Q: What does rev-vdW-DF2 give for the transition state of carbon in-diffusion at the Al–Ni-terminated NiAl(110) surface (C areal density 1.4 nm⁻², path endpoints: lowest-energy sites on the surface and up to 2.15 Å below it)?
A: The vibrational frequency of C in the fixed host (lower of two modes across the path) is 632 cm⁻¹ and the vibrational frequency of C in the fixed host (higher of two modes across the path) is 646 cm⁻¹.

Task: estimate the ωB97M-V//ωB97X-D3(BJ) result for the electron-impact fragmentation of TiOI gas into the cation TiI⁺ and the atomic anion O⁻ (remark: not checked against measurements; unsure, as CCSD(T) disagrees).
Answer: thermochemical threshold energy at 0 K 12.31 eV

Task: estimate the r2SCAN+rVV10 on rescaled rev-vdW-DF2 geometries result for one Pt atom filling a single Co vacancy 0.1 Å beneath the Co/Si-terminated (100) facet of CoSi (remark: the same calculation in rev-vdW-DF2 missed its lab check on pure metals; the slab may have a lower magnetic state).
Answer: segregation energy (from the like site 4.3 Å deep, negative if this site is favored) -1.48 eV

Task: estimate the PBE0-D3(BJ) result for the gas-phase reaction Ir(hfac)(C2H4)2 → Ir(hfac)(C2H4) + C2H4 (hfac: hexafluoroacetylacetonato) (remark: not checked against measurements).
Answer: bond dissociation enthalpy at 298 K 237.4 kJ/mol and reaction entropy at 298 K and 1 bar 184 J/(mol K)

Task: estimate the ωB97M-V without VV10//ωB97X-D3(BJ) result for gaseous Te(NH2) (name: amidotellurium).
Answer: dipole moment 1.45 D

Task: estimate the DD-PBE0 result for oxygen vacancy in 2:3:1 amorphous In-Ga-Zn oxide (In:Ga:Zn cation ratio) (remark: a learned potential made the glass; not checked against measurements).
Answer: standard deviation over samples of the transition level (+2/0, between each charge's most stable site) 0.09 eV

Q: What does HSE give for P on Si's site next to a vacancy of O in α-quartz SiO2 [P3221] (in its lowest form at each charge) (remark: the supercell may bias an open shell's anisotropy; its two charges lie on unlike sites or axes; it may have changed its form; not checked against measurements)?
A: The transition level above the valence band top at +2% biaxial strain in the (001) plane (+1/0) is 5.082 eV.

Q: What does r2SCAN+rVV10//rev-vdW-DF2 give for an adlayer of atomic H on Al-terminated γ-TiAl(110) (1.37 nm² cell) (remark: not checked against measurements; the slab's lower magnetic state isn't used)?
A: The mean formation energy per adsorbate (13.1 per nm², against H2(g)) is -0.37 eV, the mean formation energy per adsorbate (17.5 per nm², against H2(g)) is -0.31 eV, the mean formation energy per adsorbate (21.9 per nm², against H2(g)) is -0.25 eV and the mean formation energy per adsorbate (23.4 per nm², against H2(g)) is -0.24 eV.

Task: estimate the PBE0-D3(BJ)//ωB97X-D3(BJ) result for the gas-phase ion-pair formation e⁻ + SiH2Et → SiHEt⁺ + H⁻ + e⁻ (remark: not checked against measurements).
Answer: thermochemical threshold energy at 0 K 10.23 eV

Task: estimate the HSE06 on r2SCAN+rVV10 geometries result for polar orthorhombic (Pca21) ZrO2 with Ba on 3.12% of the cation sites and compensating vacancies on 1.56% of the O sites (clamped to the polar phase's (111) plane at -2% biaxial strain, in its own lowest orientation, one quasi-random Zr31BaO63 cell) (remark: not checked against measurements).
Answer: energy relative to the polar Pca21 film 0.0 meV per formula unit

Task: estimate the r²SCAN result for Pca21-phase ZrO2 doped with 3.12% Y and 3.12% Sc (cation-site basis) and containing 1.56% compensating O vacancies (O-site basis) (zero stress, one Zr30YScO63 SQS supercell, best unconstrained minimum-energy path found for switching 32 f.u.) (remark: not checked against measurements).
Answer: switching barrier 28.2 meV per formula unit

Task: estimate the CCSD(T)//ωB97X-D3(BJ) result for the gas-phase DEA channel GeCl(OH) + e⁻ → GeCl⁻ + OH (remark: not checked against measurements).
Answer: thermochemical threshold energy at 0 K 3.19 eV

Task: estimate the PBEsol on r2SCAN geometries result for Co on Hf's site in HfN [Fm-3m] (remark: not checked against measurements).
Answer: solution energy (against bulk Co and bulk Hf) 3.84 eV

Task: estimate the r2SCAN+rVV10 result for Bi(OtBu)3 adsorbed on hydroxylated α-Al2O3(0001), with 15.3 bridging OH per nm² (molecular adsorption, coverage 0.73 nm⁻²).
Answer: net Bader charge on the adsorbate 0.00 e and vacuum level shift on adsorption 0.63 eV

Task: estimate the r2SCAN+rVV10 result for a short-circuited CoAl(001)/AlN(0001)/CoAl(001) capacitor with a wurtzite film and Al-terminated electrodes (monodomain ferroelectric 8 cation layers thick, CsCl-type CoAl constrained to its in-plane lattice, abrupt interfaces) (remark: the same calculation in HSE06 missed its lab check).
Answer: electron barrier (interface that the polarization points away from) 1.74 eV, electron barrier (interface that the polarization points toward) 2.91 eV, hole barrier (interface that the polarization points away from) 3.21 eV and hole barrier (interface that the polarization points toward) 2.04 eV

Task: estimate the r2SCAN-D4//ωB97X-D3(BJ) result for electron ionization of gaseous IrH(PF3)2 with neutral loss of IrH(PF3) to leave PF3⁺ and 2 free electrons (remark: not checked against measurements).
Answer: thermochemical threshold energy at 0 K 13.17 eV

Task: estimate the transition-state theory on PBE0-D3(BJ) result for the gas-phase reaction Zn(NEtMe)2 + H2S → Zn(NEtMe)(SH) + HNEtMe (remark: not checked against measurements; the reactants first form a complex; the barrier from the reactants' complex may be much higher).
Answer: log10 of the rate per molecule in s⁻¹ under 100 Pa of the co-reactant (200 °C) 4.4, log10 of the rate per molecule in s⁻¹ under 100 Pa of the co-reactant (300 °C) 4.0 and log10 of the rate per molecule in s⁻¹ under 100 Pa of the co-reactant (400 °C) 3.7

Task: estimate the HSE result for N_O in C-type yttrium sesquioxide (charge 0, spin 1/2, about C1 symmetry, nucleus: N with 4 Y at 2.29 to 2.42 Å, part of the defect and with the most spin).
Answer: isotropic ¹⁴N hyperfine coupling a 12.2 MHz, axial ¹⁴N hyperfine coupling b (A∥ = a + 2b) 35.9 MHz, quadrupole coupling eQVzz/h of ¹⁴N 6.54 MHz, field-gradient asymmetry η 0.16, net spin on the atom (in its Voronoi cell) 0.862 electrons and net s spin on the atom (in its PAW sphere) 0.015 electrons

Task: estimate the r²SCAN result for interstitial Ta in GaAl7N8 [Cm] (an ordered alloy) (remark: the spin is unsure; a lower state may be missing).
Answer: unpaired electrons (charge +5) 0.0, unpaired electrons (charge +3) 2, unpaired electrons (charge +1) 2, unpaired electrons (charge 0) 1, unpaired electrons (charge -1) 0.0 and local moment on the Ta atom (charge +3, in its PAW sphere) 1.12 μB

Q: What does BEEF-vdW on rescaled rev-vdW-DF2 geometries give for B-doped Rh(100) (one substitutional B in the topmost layer) (B moves off-site on relaxation) (remark: the same calculation in rev-vdW-DF2 missed its lab check on pure metals)?
A: The substitution energy (B taken from gaseous BH3 minus 3/2 H2, Rh returned to solid Rh) is -0.95 eV and the segregation energy (from the like site 3.7 Å deep, negative if this site is favored) is -1.28 eV.

Task: estimate the harmonic transition-state theory on RPBE//rev-vdW-DF2 result for the reaction Ru(EtCp)(dmpd)* → Ru(dmpd)* + (EtCp)* on Ru(0001) precovered with 5.0 H per nm² (1.59 nm² cell, dmpd: 2,4-dimethylpentadienyl) (remark: the search may have missed a lower arrangement of the layer; any barrier to entering the layer is left out; DFT didn't follow the whole path; the saddle is mainly another motion than the bond's breaking; may be too fast, as any rise to the separated fragments isn't counted).
Answer: log10 of the reaction probability per collision from the gas (300 °C, if the layer doesn't block it) -21.8

Q: What does RPBE//rev-vdW-DF2 give for the reaction Al(acac)(CH3)* → Al(acac)* + CH3* on Al-terminated θ-CuAl2(001) precovered with 10.9 O per nm² (1.46 nm² cell, acac: acetylacetonate) (remark: this method puts whole depositions too far uphill; the surface itself rearranges; the layer rearranges into a lower form than its reference; an adsorbed state may be short-lived; the layer has a lower arrangement that the search missed; may include a further rebuilding of the surface)?
A: The reaction energy (each species adsorbed separately) is -0.38 eV.

Q: What does r2SCAN+rVV10 give for one H2 molecule in amorphous silicon oxyfluoride (SiOF) whose F atomic fraction is 7% (represented by Si36F8O68) (static, min.-energy site, 1 cell, d(center–nearest atom) = 2.77 Å in pristine glass, min. contact d(H···F) = 2.61 Å) (remark: the glass is a bond-switching model)?
A: The Bader charge of the molecule is 0.01 e, the bond length in the molecule is 0.746 Å, the largest displacement of an atom of the glass is 0.08 Å and the strain energy of the glass is 0.00 eV.

Q: What does transition-state theory on HSE06-D3(BJ)//r2SCAN+rVV10 give for the reaction O-H* + HfCl4 → O-HfCl3* + HCl at a full inhibitor layer of (dimethylamino)trimethylsilane (bound by SiMe3(NMe2) + H* → SiC3H9* + C2H7N; 2.8 per nm²) on OH-covered Cu2O(100) (5.6 bridging OH per nm²), a model for native Cu oxide (surface cell area 1.43 nm², p = 10 Pa) (remark: not checked against measurements; from a constrained structure, not a true saddle; the products lie above the transition state; with estimated vibrations)?
A: The log10 of the rate constant of the reaction from the adsorbed state in s⁻¹ (250 °C) is 0.9.

Q: What does r2SCAN+rVV10 give for a C atom (bonded to O and W; one of 4 alike) of intact adsorbed W(CO)6 on clean CoSi2(111) surface with Si–Co–Si trilayer termination (coverage = 0.91/nm2) (remark: partly dissociated, with a bond stretched by over 18%; at best metastable, as a reacted form is lower)?
A: The bond length C-O is 1.15 Å, the bond length C-W is 2.08 Å and the height above the adsorbate-free surface's top heavy atom is 2.5 Å.

Task: estimate the ωB97M-V//ωB97X-D3(BJ) result for a gas-phase ligand-exchange intermediate (reactants TaBr5 + AlH(CH3)2, products TaHBr4 + Al(CH3)2Br) (total spin 0, having both the existing and the new bonds) (remark: not checked against measurements).
Answer: enthalpy at 298 K relative to the separated reactants -140.1 kJ/mol

Task: estimate the optB88-vdW//rev-vdW-DF2 result for pentane-2,4-dionate on the Mo(111) surface (1.55 nm² cell, acac: acetylacetonate) (remark: not checked against measurements; a forced packing, past saturation).
Answer: mean formation energy per adsorbate (4.5 per nm², against CH4(g), H2O(g) and H2(g)) 3.56 eV

Q: What does rev-vdW-DF2 give for an antiparallel bilayer of ZrSe2 sliding from AbC AcB to AbC BaC stacking (under a vertical pressure of 2 GPa, sites lettered from the bottom, anions in capitals) (remark: not checked against measurements; sensitive to the choice of valence shells)?
A: The energy of a shear domain wall (Frenkel-Kontorova model) is 0.852 eV/nm, the energy of a tensile domain wall (Frenkel-Kontorova model) is 1.337 eV/nm and the width of a tensile domain wall (Frenkel-Kontorova model) is 4.94 nm.

Q: What does B3LYP-D4/C-PCM with no outer waters give for [Si(C3H5O3)(OH)3] (solvent: water) (tetrahedral, singlet, ligand bound by 1 alcohol O, protonated at carboxyl O; ligand, in any protonation state: L-lactate)?
A: The highest harmonic wavenumber is 3815 cm-1.

Q: What does r2SCAN-D4//ωB97X-D3(BJ) give for the gas-phase dissociation Ru(allyl)Br(CO)2 → Ru(allyl)Br(CO) + CO (remark: not checked against measurements)?
A: The bond dissociation energy at 0 K is 1.41 eV.

Task: estimate the GGA-PBEsol result for V_Ti-mediated Zr_Ti diffusion in hexagonal close-packed titanium (path: the lowest for long-range travel) (remark: a rival form or path lies close; this method missed its lab check).
Answer: lowest principal value of the saddle's elastic dipole less the ground state's orientation average (positive if it expands the crystal) -3.7 eV, middle principal value of the saddle's elastic dipole less the ground state's orientation average (positive if it expands the crystal) -3.0 eV and highest principal value of the saddle's elastic dipole less the ground state's orientation average (positive if it expands the crystal) 4.7 eV

Q: What does transition-state theory on r2SCAN+rVV10 give for the reaction SiH3* → SiH2* + H* (decomposition of an adsorbed fragment; the group's H moves to a surface Si atom that is two bonds from its site) at two neighbouring atoms of a step's edge (Si-SiH3 and bare Si) on otherwise H-covered 4H-SiC(000-1) with bilayer steps (2.62 nm² cell) (remark: this method missed its lab check on barriers)?
A: The log10 of the rate constant of crossing the barrier in s⁻¹ (1100 °C) is 11.2, the log10 of the rate constant of crossing the barrier in s⁻¹ (1350 °C) is 11.5 and the log10 of the rate constant of crossing the barrier in s⁻¹ (1600 °C) is 11.7.